## NbWSi4 (100) in C2/m, No. 12, 12.1 Å thick film
DFT (PBE) results
density of states within about 0.2 eV of the Fermi energy: 0.542 states/eV per atom

## NbW2Si6 in C2/m, (110) surface, 8.6 Å film
rSCAN results
density of states within about 0.2 eV of the Fermi energy: 0.406 states/eV per atom

## TiSi in Cmmm, No. 65
WC results
density of states within about 0.2 eV of the Fermi energy: 0.568 states/eV per atom

## Nb2C, slab model of the (10-10) surface, approximately 8 Å thick, with W on the outermost Nb sites
DFT-LDA results
density of states within about 0.2 eV of the Fermi energy: 0.764 states/eV per atom

## HfSeTe in P3m1, No. 156, two-dimensional crystal, 2L
rev-vdW-DF2 results
density of states within about 0.2 eV of the Fermi energy: 0.234 states/eV per atom

## FeCo3 in P2/m
DFT (PBE) results
density of states within about 0.2 eV of the Fermi energy: 0.995 states/eV per atom
spin polarization near the Fermi level: -56.85 %
largest local spin magnetic moment μ_spin: 2.492 μ_B

## BeGeAs2 in R3m, No. 160
PBE+rVV10L results
density of states within about 0.2 eV of the Fermi energy: 0.055 states/eV per atom

## WRuO4 (100) in Cmmm, No. 65, 6.8 Å thick film
RPBE results
density of states within about 0.2 eV of the Fermi energy: 0.626 states/eV per atom

## L12 Ni3Pt in Pm-3m
DFT (PBE) results
density of states within about 0.2 eV of the Fermi energy: 1.634 states/eV per atom
average vF: 2.509 10⁵ m/s
spin polarization near the Fermi level: -67.34 %
largest local spin magnetic moment μ_spin: 0.719 μ_B

## L12 MgAg3 (111), 7.1 Å thick film
revPBE results
remark: doubtful
density of states within about 0.2 eV of the Fermi energy: 0.398 states/eV per atom

## NbTiO4 in I-4m2, No. 119
revPBE results
density of states within about 0.2 eV of the Fermi energy: 0.572 states/eV per atom
spin polarization near the Fermi level: 77.65 %
largest local spin magnetic moment μ_spin: 0.486 μ_B

## Hf2Ga in I4/mcm
r2SCAN meta-GGA results
density of states within about 0.2 eV of the Fermi energy: 0.867 states/eV per atom

## Ta2NbSi6 (001) in C222, No. 21, 19.8 Å thick film
rev-vdW-DF2 results
density of states within about 0.2 eV of the Fermi energy: 0.583 states/eV per atom

## NiAl, slab model of the (110) surface, approximately 10 Å thick, with Sn on the outermost Al sites
DFT (PBE) results
density of states within about 0.2 eV of the Fermi energy: 0.545 states/eV per atom

## Ti2ZrCN2 in P3m1, No. 156
DFT-LDA results
density of states within about 0.2 eV of the Fermi energy: 0.369 states/eV per atom

## MgZrRuIn in P4mm, (110) surface, 11.6 Å film
DFT (PBEsol) results
density of states within about 0.2 eV of the Fermi energy: 0.713 states/eV per atom

## Ni2AuSn, slab model of the (110) surface, ≈9-Å-thick layer
DFT (PBE) results
density of states within about 0.2 eV of the Fermi energy: 0.627 states/eV per atom

## HfTiSe4 in C2/m
rVV10 results
density of states within about 0.2 eV of the Fermi energy: 0.213 states/eV per atom

## VGeO4 in Cmmm, (100) surface, 9.5 Å film
DFT (PBEsol) results
density of states within about 0.2 eV of the Fermi energy: 0.301 states/eV per atom
spin polarization near the Fermi level: 84.01 %
largest local spin magnetic moment μ_spin: 0.742 μ_B

## WZrSi2 in Pmc21, No. 26
r²SCAN+SOC results
density of states within about 0.2 eV of the Fermi energy: 0.642 states/eV per atom

## ordered Sn0.5Ge0.5 (0001) in R-3m, No. 166, H-terminated 21.2 Å slab
DFT (PBEsol) results
remark: doubtful
density of states within about 0.2 eV of the Fermi energy: 0.028 states/eV per atom

## Cu2SnBi in P-6m2, (11-20) surface, 8.5 Å film
DFT (PBE) results
remark: doubtful
density of states within about 0.2 eV of the Fermi energy: 0.367 states/eV per atom

## RuRhAl2 (110) in P4/mmm, No. 123, 4.2 Å thick film
DFT (PBEsol) results
density of states within about 0.2 eV of the Fermi energy: 1.005 states/eV per atom

## L10 CoPt (110) in P4/mmm, No. 123, 7.5 Å thick film
DFT (PBEsol) results
density of states within about 0.2 eV of the Fermi energy: 1.450 states/eV per atom
spin polarization near the Fermi level: -63.79 %
largest local spin magnetic moment μ_spin: 1.994 μ_B